Computed values

Crystal, Symmetry, Case, measured, Theory, Result
ferroelectric lithium tantalate, No. 161, -, "electronic permittivity 4.73 (single crystal, at 500 nm, in the basal plane, square of index near 500 nm, not long-wavelength limit), refractive index 2.18 (at 633 nm, zero field), size of the birefringence 0.002 (stoichiometric, negative sign)", DFT (PBEsol), softest optical mode frequency at q = 0 (negative if unstable) 140.6 cm-1; average high-frequency dielectric constant 5.189; n∞ (orientational average) 2.278; extraordinary minus ordinary refractive index 0.032
monoclinic indium monoselenide, No. 12, +2.25% uniaxial strain along [010], -, PBE+D3(BJ), softest optical mode frequency at q = 0 (negative if unstable) 48.12 cm-1
CsAu3PCl, No. 156, -, -, DFT (PBE), softest optical mode frequency at q = 0 (negative if unstable) 12.97 cm-1
wurtzite aluminum phosphide, -, +2% biaxial strain in the (0001) plane, -, GFN1-xTB (tight binding), softest optical mode frequency at q = 0 (negative if unstable) 96.07 cm-1
TiTaCV, No. 160, -, -, MACE-MPA-0 (machine-learned potential), softest optical mode frequency at q = 0 (negative if unstable) 69.50 cm-1
fluorite zirconium dioxide, -, at 4 GPa, -, DFT (PBEsol), softest optical mode frequency at q = 0 (negative if unstable) 263.3 cm-1
SrHgPBr, No. 25, -1% uniaxial strain along [001], -, DFT (PBE), softest optical mode frequency at q = 0 (negative if unstable) 35.46 cm-1
Li2Ag, P6/mmm, on the lattice of Li2Pd, -, PET-OMat-S (machine-learned potential), softest optical mode frequency at q = 0 (negative if unstable) -75.30 cm-1